Crystal	Symmetry	System	Functional	Remark	Result
the gas-phase dissociative ionization e⁻ + In(CH2tBu)Cl2 → In(CH2tBu)Cl⁺ + Cl + 2 e⁻	-	-	r²SCAN-D4//ωB97X-D3(BJ)	not checked against measurements	thermochemical threshold energy at 0 K 10.48 eV
alpha-quartz SiO₂	P3₂21	Sn on the Si site complexed with C on the Si site, charge 0, C1 symmetry, local vibrational mode: the 4th highest of 5, in a phonon gap	DFT-r2SCAN	its lab check passed, but had no case like this; the structure may be metastable in r2SCAN	isotope shift of the harmonic wavenumber (¹³C in place of ¹²C at the defect's C) -7.7 cm-1
zinc-blende InAs	F-43m	C on As's site, charge -1, no free-carrier scattering	r²SCAN + T-matrix and Boltzmann transport	this method missed its lab check on dopants that give free carriers; the defect's scattering is probably a little low; the host's gap nearly or wholly closes in this functional	threshold defect concentration (lowering the lattice thermal conductivity at 300 K by 10%) 2.6e+19 cm⁻³; threshold defect concentration (lowering the lattice thermal conductivity at 300 K by 50%) 4.3e+20 cm⁻³
intermediate complex in the gas-phase conversion of IrCl₃ and SiH₄ into Ir(SiH₃)Cl₂ and HCl	-	triplet, whose only reacting bonds are the old Ir-Cl and the new Ir-Si	ωB97M-V//ωB97X-D3(BJ)	not checked against measurements; strong spin-orbit coupling is left out	enthalpy at 298 K relative to the separated reactants -93.5 kJ/mol
pair of neutral H and Sb atoms in vacuum	-	pair energy minus the sum of the isolated-atom energies, lowest state found	scalar-relativistic r²SCAN	not checked against measurements	interaction energy (0.05 Å apart) 9520.7 eV; interaction energy (0.07 Å apart) 5943.2 eV; interaction energy (0.1 Å apart) 3451.2 eV; interaction energy (0.125 Å apart) 2386.0 eV; interaction energy (0.15 Å apart) 1740.2 eV; interaction energy (0.2 Å apart) 1037.7 eV
Si(111), with one H on each top Si atom	-	Mo atom (in ClMoO2; bonded to 2 O and Cl, and to Si of the surface) of the adsorbed product of the step Si-H* + MoO2Cl2 → Si-MoO2Cl* + HCl, coverage 0.87 per nm²	r²SCAN ΔSCF on r²SCAN+rVV10 geometries	not checked against measurements; the product may have lower forms; less sure for a transition metal in a compound	initial-state part of the Mo 3d5/2 shift (relative to Mo bonded to 2 O and 2 Cl in gaseous MoO2Cl2) -1.26 eV
gaseous Ru(OH)2	-	name: dihydroxoruthenium	ωB97M-V//ωB97X-D3(BJ)	-	Ru 5s share of the extra electron's orbital in the relaxed anion 55 %; Ru 4d share of the extra electron's orbital in the relaxed anion 40 %; O 2p share of the extra electron's orbital in the relaxed anion 4 %; root-mean-square radius of the extra electron's orbital in the relaxed anion 1.8 Å
β-Si₃N₄(0001) surface with 6.0 F atoms and 6.0 NH groups per nm²	-	etch step (*N)2(*NH)SiF + CH3F(g) → (*N)2SiF2 + *NH(CH3) (CH3F breaking the Si-N back bond (to *NH)), in-plane cell area of 1.50 nm²	HSE06-D3(BJ)//r²SCAN+rVV10	r2SCAN+rVV10 missed its lab check on barriers; a lower path may exist	activation barrier (from the adsorbed state) 4.01 eV; transition-state energy (relative to the separated reactants) 3.69 eV; reverse barrier (from an intermediate) 2.51 eV; overall barrier (largest rise from any state to a later one) 4.01 eV
fluorinated monoclinic HfO₂(1̄11) surface at a F coverage of 18.3 nm⁻²	-	top Hf atom (originally bonded to already come out onto the surface, 6.3 Å from its site, and has 6 F) carrying 2 OCH3 (the surface has 2 F fewer), 1.31 nm² supercell with the surface rebuilt	r²SCAN+rVV10	includes a rearrangement of the surface; the surface has many rebuilt forms, and lower ones may exist; the surface is metastable, as it has a lower form	Bader charge of the Hf atom 2.81 e; total Bader charge of the ligands -1.24 e; outward displacement of the Hf atom -1.27 Å; length of the Hf atom's shortest bond to the surface 2.10 Å; number of the Hf atom's remaining bonds to the surface 2
bare RuAl(110)	-	surface Ru atom (bonded to 6 Al and 4 Ru, and to I of the adsorbate; level with the adsorbate-free surface's top heavy atom; one of 6 alike) beside reacted TiI4 (split into I3Ti (on Al and Ru) and I (on Al and Ru)), coverage 1.00 per nm²	RPBE ΔSCF on r²SCAN+rVV10 geometries	its lab check passed, but had no case like this; its calibration, in a metal, may not carry over; other products may be lower	core-level Ru 3d5/2 binding energy (from the Fermi level, calibrated to one measured line) 278.59 eV
N_O near the a-Al₂O₃/a-InGaZnO₄ interface	-	within non-crystalline InGaZnO₄, 6.5 Å from interface no. 1	DFT-HSE06	one site in one model; the glass itself may hold the carrier; includes a wider rearrangement of the stack; this method missed its lab check	transition level above valence band of amorphous InGaZnO4 (+4/+3) 0.82 eV; transition level above valence band of amorphous InGaZnO4 (+3/+2) 2.06 eV; transition level above valence band of amorphous InGaZnO4 (+2/-1) 2.35 eV
interstitial C at the asymmetric 70° grain boundary (10 -6 -4 1)/(8 -6 -2 -9) in hcp Ru	-	site ranked 69 of 94 from the most stable by a learned potential, 0.99 solute atoms per nm²	LAK + Landauer transport	the same calculation in r2SCAN missed its lab check on pure metals' clean boundaries	specific resistance added to the clean boundary's 0.032 fΩ m²; specific resistance 0.797 fΩ m²; mean electron reflection probability (incident from the (10 -6 -4 1) grain) 52.9 %; mean electron reflection probability (incident from the (8 -6 -2 -9) grain) 58.6 %; Landauer conductance per area 0.6991 ×10¹⁵ S/m²
WOF* on Si-terminated t-WSi₂(112)	-	-	rev-vdW-DF2	-	shortest bond from adsorbate W to surface Si 2.52 Å; shortest bond from adsorbate W to surface W 3.21 Å; shortest bond from adsorbate O to surface Si 1.68 Å; W-F bond length within the adsorbate 1.89 Å; W-O bond length within the adsorbate 1.95 Å
pair of neutral O and Rh atoms in vacuum	-	lowest state identified, atoms colliding head-on, vs. initial relative kinetic energy	scalar-relativistic r²SCAN	not checked against measurements	distance of closest approach (at 1000 eV) 0.4463 Å; distance of closest approach (at 3000 eV) 0.2909 Å
reaction of Si(OSiH₃)₂(OH)–OSiH₃ (model compound for SiO₂) with HF and the H₃O⁺ ion that cleaves the Si–O linkage in water	-	with 3 extra water molecules treated explicitly, 1 mol L⁻¹ preassembled etchant, via an associative pathway	PBE0-D3(BJ)/SMD//B3LYP-D4	this method missed its lab check; in ωB97M-V/SMD it lies below a neighboring minimum, so is no barrier from that side	Gibbs energy of the third transition state relative to the separated reactants (Si-O breaks, 25 °C) 45.5 kJ/mol
SiCl₂N(CH₃)₂(a) → N(CH₃)₂(a) + SiCl₂(a) on the (110) face of CsCl-prototype RuSi terminated by both Ru and Si	-	-	harmonic transition-state theory on rev-vdW-DF2	this method missed its lab check on barriers	log10 of the forward rate constant in s⁻¹ (200 °C) 3.8; log10 of the forward rate constant in s⁻¹ (300 °C) 5.6; log10 of the forward rate constant in s⁻¹ (400 °C) 6.8; log10 of the backward rate constant in s⁻¹ (300 °C, per site at unit coverages) 10.4